ordered Ga₀.₅Al₀.₅Te, ultrathin sheet, in-plane strain ε_xx = ε_yy = -0.8% by PBEsol (remark: doubtful) → ionization potential 5.45 eV